Compound	Case	Method	WBI of the forming Hf–F bond
TS3 for Hf–O bond cleavage in Hf(OH)3-OHf(OH)3 (HfO2 cluster model) by aqueous HF2⁻	2 further explicit waters, etchant at 1 mol/L, a path on which the metal first binds the new group; at this point: Hf-F forms	ωB97M-V/SMD//B3LYP-D4	0.04